First-principles data

| formula | system | method | remark | result |
|---|---|---|---|---|
| Si(110) with adsorbed H covering the rest of the surface | band of the Si-Cl stretch of Cl bonded to Si (one mode per cell) at the reacting site after the step SiH2Cl2(g) → SiH2Cl* + Cl* (at two bonded surface atoms (bare Ge and bare Ge)), A_cell = 1.3 nm² | GGA-PBEsol | not checked against measurements; the product may have lower forms; rough, from few k-points | total in-plane IR intensity per cell (both components added) 31 km/mol |
| a-SiO₂ with 4.1 surface OH sites per nm² | band of the bend of OH bonded to Si (mixed with the Si-O stretch of OH bonded to Si; motion of the slab's own bonds; one mode per cell) at the reacting site after the step O-H* + Si(nPr)Cl3 → O-Si(nPr)Cl2* + HCl, A_cell = 1.5 nm² | rev-vdW-DF2 | not checked against measurements; one small patch, and a learned potential made the glass; the product may have lower forms | IR band intensity per simulation cell (electric field along the surface normal) 2.4 km/mol |